Simulation summary

FeSi-type cobalt monosilicide, -3% (001) biaxial strain by GFN1-xTB (tight binding) → lowest ω_opt(Γ) (< 0 if imaginary) 161.9 cm^-1
PbTe2Zn (space group No. 115) by PBEsol → lowest ω_opt(Γ) (< 0 if imaginary) 33.03 cm^-1
Cl2ORu, ultrathin sheet, +1% equibiaxial in-plane strain by PET-MAD-S 1.6 (machine-learned potential) → lowest ω_opt(Γ) (< 0 if imaginary) 134.0 cm^-1
NbS4W, ultrathin sheet by MACE-MPA-0 (machine-learned potential) → lowest ω_opt(Γ) (< 0 if imaginary) 103.9 cm^-1
cubic BZO, uniaxial ε_[111] = +2.4%, ε_⊥ = 0 by PBEsol → lowest ω_opt(Γ) (< 0 if imaginary) 76.55 cm^-1
L21 AgAuZn2, +2.4% (001) biaxial strain by r2SCAN → lowest ω_opt(Γ) (< 0 if imaginary) 87.20 cm^-1
Ga2SSe, ultrathin sheet by r2SCAN → lowest ω_opt(Γ) (< 0 if imaginary) 65.82 cm^-1
3C-silicon carbide, [001] axis strained uniaxially by -1% by PBE → lowest ω_opt(Γ) (< 0 if imaginary) 778.4 cm^-1
4H-germanium (space group No. 194), -2.4% (0001) biaxial strain by PBE → lowest ω_opt(Γ) (< 0 if imaginary) 47.82 cm^-1
IrNiRu2 (space group No. 25) by PET-OMat-S (machine-learned potential) → lowest ω_opt(Γ) (< 0 if imaginary) 117.5 cm^-1
GePdW (space group No. 189) by MACE-MPA-0 (machine-learned potential) → lowest ω_opt(Γ) (< 0 if imaginary) 58.36 cm^-1
CaNb2O6Sr (space group No. 123) by SevenNet-0 (machine-learned potential) → lowest ω_opt(Γ) (< 0 if imaginary) -79.02 cm^-1